With r2SCAN on r2SCAN+rVV10 geometries, we obtain for a Si atom (in F3Si; bonded to 3 F, and to O of the surface) of reacted SiF4 (split into F3Si (on Hf and O) and F (on Hf)) on monoclinic HfO2 with a fluorinated (001) face carrying bridging fluorine at an areal density of 7.6 nm⁻² (coverage 0.95 per nm²) (remark: one of several forms of this termination; the surface is metastable, as it has a lower form; other products may be lower) a ground-state partial charge on Si from Bader analysis of 3.25 e, a QTAIM charge of Si in the presence of the core hole, including the hole's charge of 3.57 e and an extra electrons in the adsorbate's Bader volumes with the core hole relative to the ground state (overestimate of charge transfer) of 0.30.
With DD-PBE0 on HSE06 geometries, we obtain for an Ag atom occupying a Si lattice site (Ag_Si) in 4H-SiC (4H polytype, charge -2, spin 1/2, on the hexagonal site of Si, about C1 symmetry, nucleus: Si with 4 C at 1.84 to 1.90 Å, 1.84 Å from the atom with the most spin) (remark: rough, as it's sensitive to the k-mesh; the isotropic part lacks core polarization) an isotropic ²⁹Si hyperfine parameter A_iso of 19.4 MHz and an anisotropic HF interaction constant b for ²⁹Si (defined by A∥ = a + 2b) of -0.74 MHz.
With DD-RSH-CAM, we obtain for a Rh atom occupying a Ga lattice site (Rh_Ga) in corundum-type Ga2O3 a ZPL energy for electron capture by the +1 charge state of 3.65 eV, a structural relaxation energy after a defect of charge +1 captures an electron of 0.90 eV, an average phonon energy for electron capture in charge state +1 of 79 meV, a lower bound to the Huang-Rhys S factor for electron capture at a centre in charge state +1 of 11.4, a classical energy barrier to non-radiative electron capture by the defect in charge state +1 of 2.11 eV and an emission peak energy for radiative electron capture in charge state +1 of 2.75 eV.
Calculations on the reaction Hf-O + H2S → Hf-SH + H-O of one molecule with one Hf-O bond in amorphous HfSiO4 (at one 2 Å bond picked for a low transition state, with the attacked Hf bonded to 6 O, and the leaving O to 1 Si and 1 Hf at an angle of 164° to the bond, in the product) with r2SCAN+rVV10 (remark: a learned potential made the glass; other bonds change too; the attacked bond doesn't fully break) yield a Bader charge on Hf at the site of attack of 2.62 e, a Bader charge of the leaving oxygen of -1.46 e, a QTAIM charge of the molecule's S atom of -0.53 e and a Bader charge q(H) of the transferred atom of 0.65 e.
Calculations on an isolated pair of neutral Os and Hg atoms (lowest electronic state found, relative to the separate atoms) with scalar-relativistic ωB97M-V (remark: not checked against measurements) yield a two-body interaction energy at 1 Å separation of 340.5 eV and a two-body interaction energy at 1.1 Å separation of 214.9 eV.
Calculations on gaseous GeCl2(NEtMe) (name: dichloro(ethylmethylamido)germanium) with binary-encounter-Bethe (BEB) theory on G0W0 levels//ωB97X-D3(BJ) (remark: not checked against measurements) yield an electron-impact total ionization cross section (TICS) at 70 eV of 21.5 Å², an electron-impact total ionization cross section (TICS) at 100 eV of 20.7 Å², an electron-impact total ionization cross section (TICS) at 200 eV of 16.0 Å², an electron-impact total ionization cross section (TICS) at 500 eV of 9.18 Å² and an electron-impact total ionization cross section (TICS) at 1000 eV of 5.51 Å².
With r2SCAN, we obtain for an O atom (bonded to 3 In and 1 Zn; 3.96 Å from the defect) at interstitial H (charge -1; as a hydroxyl; nearest metals Zn at 2.4 Å, Zn at 2.5 Å, In at 2.7 Å, In at 2.8 Å and In at 3.0 Å) in amorphous In-Zn mixed oxide with a molar In-to-Zn ratio of 2:1 (remark: such values missed their lab check; a learned potential made the glass; metals trap two of the electrons, and in HSE06 such forms are almost never as stable as charge +1; includes a lasting rearrangement of the glass; the sign means little, as η is near 1) a ¹⁷O quadrupolar coupling constant C_Q of -3.46 MHz and an EFG asymmetry parameter η of 0.95.
Calculations on Cd on Si's site in ZrSiO4 [I41/amd] with G0W0 from r2SCAN + r2SCAN relaxation energies (remark: the host's gap may be too narrow; not converged with the cell's size; not checked against measurements) yield a trap level Et − Ev (2-/-) of 2.09 eV.
Calculations on an O atom (bonded to 2 Si at 1.61 to 1.65 Å with an angle of 135°; 2.6 Å from the defect's centre; 0.6 Å into the Si from the Si/SiO2 interface at the channel's upper face) at interstitial O (charge 0; 1.4 Å into the amorphous SiO2 from the Si/SiO2 interface at the channel's upper face) in a stack of HfO2/SiO2 on Si(001) with PBEsol ΔSCF on HSE06 geometries (remark: atoms' shifts narrowly missed their lab check; one small model of the interface; atoms move off their sites; includes this model's interface dipole) yield an O 1s core-level shift relative to the mean binding energy inside the defect-free amorphous SiO2 on the channel's upper face of -1.03 eV, an initial-state contribution to the O 1s core-level shift, referenced to the mean line in the defect-free amorphous SiO2 on the channel's upper face of -0.08 eV and a final-state effect on the O 1s core-level shift relative to the mean O 1s line of pristine amorphous SiO2 on the channel's upper face of -0.95 eV.
Calculations on the band of the Si-H stretch of SiH bonded to three Si (one mode per cell) at the reacting site after the step Ge2H6(g) → Ge2H5* + H* (at the two atoms of one dimer (bare Si and bare Si)) on otherwise H-covered Si(001)-2×1 (2.4 nm² cell) with r2SCAN+rVV10 (remark: the product may have lower forms) yield an average bond length for the stretching mode of 1.493 Å and a Cartesian IFC between the bonded atoms in the bond direction of 16.1 eV/Å².
With r2SCAN, we obtain for an Re atom inserted into amorphous W50Si20N30 (relaxed from the largest voids, mean over sites) (remark: this method missed its lab check; a learned potential made the glass; an estimate, as the glass settled further at some sites; a lower path may be missing; single hops understate the barrier to diffusion) a transition-state solution energy for the easiest hop, relative to bulk rhenium of 2.58 eV.
With RPBE//rev-vdW-DF2, we obtain for the reaction Al(N(CH3)2)F2* → AlF2* + N(CH3)2* on Al-terminated NiAl(100) an ETS − EIS, with the adsorbed reactant as initial state of 0.78 eV and an ETS − E(gas-phase reactant) of -1.24 eV.
Calculations on the gas-phase dissociation Te(NHMe)(NEtMe)⁺ → Te(NHMe)⁺ + NEtMe with ωB97M-V//ωB97X-D3(BJ) (remark: not checked against measurements; a ground state's spin is unsure; spin-contaminated; the ion is at best metastable) yield a dissociation energy at 0 K of 2.44 eV.
Calculations on the recoil ejection of HF from the surface of α-cristobalite SiO2(101) with 4.9 single silanols per nm², then modified (added HF: 3.7 per nm²) (kick along the outward normal to the group HF as a whole, which has no covalent bonds to the surface and whose F lies 0.45 Å below the highest atom, 1.63 nm² cell at 0 K) with r2SCAN molecular dynamics (remark: not checked against measurements; may be off, as the trajectory didn't conserve energy well; the threshold for a recoil of one of its atoms alone could be quite different) yield a threshold recoil energy at which the F leaves as FH(OH2) of 1.33 eV.
Calculations on the etch reaction CuCl2(s) + 2 HNMe2(g) → Cu(NMe2)2(g) + 2 HCl(g) of CuCl2 in its bulk form [C2/m] with rev-vdW-DF2//r2SCAN+rVV10 (remark: only r2SCAN+rVV10 has a lab check's verdict) yield an overall ΔE per removed atom of 2.44 eV.
With ωB97M-V//ωB97X-D3(BJ), we obtain for the reaction of GeHF3 with HF to form GeF4 and H2 in the gas phase an Eckart tunneling coefficient of the highest-lying transition state at 100 °C of 3.2, an Eckart tunneling coefficient of the highest-lying transition state at 200 °C of 1.9, an Eckart tunneling coefficient of the highest-lying transition state at 300 °C of 1.5 and an Eckart tunneling coefficient of the highest-lying transition state at 400 °C of 1.4.
With rev-vdW-DF2, we obtain for a 4-atom Bi cluster on hydroxylated α-Al2O3(0001), with 15.3 bridging OH per nm² (unreacted with the surface) (remark: the same calculation in r2SCAN+rVV10 missed its lab check; the flat form isn't level) a relative energy of the upright or heaped isomer with respect to the flat-lying isomer of -1.62 eV.
Calculations on the band of the antisymmetric C-H stretch of CH2 bonded to C and Ir (one mode per cell) at the reacting site after the step ZnEt2 → ZnEt* + Et* on pristine Ir(111) (1.0 nm² cell) with PBEsol (remark: such values missed their lab check in r2SCAN+rVV10; the product may have lower forms) yield a harmonic normal-mode frequency of 2995 cm⁻¹.
With r2SCAN on HSE06 geometries, we obtain for a Co substitutional (Co_Ge) in diamond-cubic Ge [Fd-3m, #227] (at the measured lattice, charge -2, spin 3/2, about Td symmetry, nucleus: Ge with 4 Ge at 2.44 to 2.46 Å, 10.11 Å from the atom with the most spin, mean of 12 alike) (remark: the isotropic part lacks core polarization) a ⁷³Ge isotropic HF parameter a of -1.32 MHz and a ⁷³Ge axial hyperfine parameter b (defined by A∥ = a + 2b) of -0.06 MHz.
Calculations on perovskite CaTiO3 with 1 Ca replaced by Na and 1 O by F in a supercell of 8 formula units (lowest arrangement found, stress-free, space group Pm, pseudocubic axes a ≤ b ≤ c) with r2SCAN+rVV10 (remark: not checked against measurements) yield a cell length a of 3.800 Å, a length of lattice vector b of 3.815 Å, a c-axis lattice constant of 3.818 Å and a cell volume per formula unit of 55.35 Å3.
With RPBE, we obtain for RuSi [Pm-3m, #221] (under a constant hydrostatic pressure of 8 GPa, in tension along [100], other stresses relaxed, stress and strain counted from the hydrostatic state) a true tensile stress at 1% strain of 4.48 GPa, a true tensile stress at 2.5% strain of 10.7 GPa, a true tensile stress at 5% strain of 19.9 GPa, a true tensile stress at 7.5% strain of 25.9 GPa and a true tensile stress at 8.8% strain of 27.4 GPa.
Calculations on a bilayer of GaSe-type In2SeTe (Se-In-In-Te from the bottom) in AbbA BccB stacking (sites lettered from the bottom, anions in capitals) with optB86b-vdW (remark: not checked against measurements) yield an electrostatic potential jump from the vacuum below to the vacuum above of 481.7 mV, an in-plane rigid-layer mode frequency of 13.3 cm⁻¹ and an interlayer breathing mode frequency in the rigid-layer approximation of 21.9 cm⁻¹.
With r2SCAN+rVV10, we obtain for a top Sc atom (originally bonded to 6 F) carrying 3 I (the surface has 3 F fewer) on ScF3(100) (6-fold coordinated site) (1.62 nm² cell) (remark: a state may be metastable) a Bader atomic charge of Sc of 2.07 e, a total Bader charge of the ligands of -1.91 e, a Δz of the Sc atom (positive outward) of -0.29 Å, a bond length from the Sc atom to its nearest bonded surface atom of 1.96 Å and a number of surface bonds retained by the Sc atom of 3.
Calculations on an ordered monolayer of the phosphonic acid C11H26NO3P (R-PO(OH)2 → RPO3H* + H*, R = 11-aminoundecyl, H* on a surface anion) on pristine AlN(10-10) with r2SCAN+rVV10 on rev-vdW-DF2 geometries (remark: not checked against measurements; a small difference, which magnifies errors; at one density or more, protons moved, so the layer isn't quite the equation's product; at one density or more, the molecules pull a cation off the surface, and may etch it) yield a differential reaction energy per molecule from 3.24 to 4.32 molecules/nm² (negative = favorable) of -4.4 eV.
Calculations on the reaction N2* → 2 N* on Si-terminated Mo5Si3(110) with harmonic transition-state theory on r2SCAN+rVV10//rev-vdW-DF2 (remark: the same calculation in rev-vdW-DF2 missed its lab check on barriers) yield a log10 k_fwd (s⁻¹) at 200 °C of -1.5, a log10 k_fwd (s⁻¹) at 300 °C of 0.9, a log10 k_fwd (s⁻¹) at 400 °C of 2.6, a 300 °C reverse rate constant per site at unit coverages, log10(k/s⁻¹) of -12.2 and a log10 of the fraction of gas-phase collisions with the surface that lead to reaction at 300 °C of -10.6.
Calculations on a Si dangling bond (backed by one Ge, one O and one Si) with added OH near the interface of HfO2/SiO2 on Si0.5Ge0.5(001) strained to Si (0.4 Å into the Si0.5Ge0.5 from interface 4, the lower (001) face of Si0.5Ge0.5 against SiO2) with r2SCAN (remark: one site in one model; the site was built around H, so may be tight; a lower structure may be missing; not checked against measurements) yield an OH-radical binding energy (bound if >0), q = 0 before and after binding of 5.26 eV, a binding energy of OH (positive for bound) referenced to the free OH radical, EF at the valence-band maximum of Si0.5Ge0.5 of 5.26 eV, a binding energy (positive if bound) relative to a free OH radical, Fermi level at mid-gap of Si0.5Ge0.5 of 5.26 eV and a ΔEb (positive if bound) relative to a free OH radical for EF = E_CBM(Si0.5Ge0.5) of 5.14 eV.
Calculations on the reaction HF(g) → HF(surface, split or whole) on fluorinated anatase TiO2(001), with 4.7 terminal F per nm², after adsorbing 6.2 HF per nm² (1.28 nm² cell) with HSE06//r2SCAN+rVV10 (remark: not checked against measurements; a rebuilt layer, which a real surface needn't reach) yield a mean reaction energy between zero coverage and this coverage of -0.95 eV and a mean differential reaction energy over the coverage step from 4.7 per nm² to this coverage of -0.80 eV.
Calculations on Li on C's site in C [Fd-3m] (charge 0, spin 3/2, about C3v symmetry) with r2SCAN on HSE06 geometries yield a net unpaired spin on all carbon atoms combined of 2.70 electrons and a net unpaired spin on all lithium atoms combined of 0.30 electrons.
Calculations on I at an interstitial site (I_i) in TiAlN2 [I4_1/amd, #141] (another low site, I takes a site of N and pushes that atom out, I next to 3 Al and 3 Ti and 11 N, host N displaced off the lattice sites, 0.10 Å from the nearest ideal N site) with r2SCAN yield an I Bader charge of -0.83 e and a Bader atomic volume of iodine of 20.4 Å3.
Calculations on the elementary step HCHO* → CH2* + O* on CH3-covered Ru(0001) with 5.9 preadsorbed CH3 per nm² (1.02 nm² cell) with harmonic transition-state theory on optB88-vdW//rev-vdW-DF2 (remark: the same calculation in rev-vdW-DF2 missed its lab check on clean surfaces' barriers) yield a log10 k_fwd (s⁻¹) at 200 °C of 6.1, a log10 k_fwd (s⁻¹) at 300 °C of 7.4, a log10 k_fwd (s⁻¹) at 400 °C of 8.4 and a 300 °C reverse rate constant per site at unit coverages, log10(k/s⁻¹) of -0.9.
With r2SCAN, we obtain for an O atom (bonded to 2 In and 1 Ga; 2.98 Å from the defect) at an O vacancy (charge 0; the missing O was bonded to 2 In and 2 Ga; nearest metals Ga at 1.5 Å, Ga at 1.7 Å, In at 2.5 Å, In at 2.7 Å and In at 3.6 Å) in amorphous In-Ga mixed oxide with a molar In-to-Ga ratio of 3:1 (remark: not checked against measurements; a learned potential made the glass; with the core hole its sign may differ) an initial-state ΔBE(O 1s) vs. the O mean in the defect-free film of -0.43 eV and an O 1s binding energy shift in the initial-state approximation, relative to the same atom without the defect of -0.18 eV.
With PBEsol on r2SCAN geometries, we obtain for an Au atom occupying an Al lattice site (Au_Al) in Ti2AlN [P6_3/mmc, #194] (remark: not checked against measurements) an Au impurity formation energy, referenced to bulk Au and bulk Al of 0.01 eV.